Computed values

Within revTPSS, SrZn2As2 in P-3m1 is found to have a mean atomic volume of 22.1 Å^3/atom.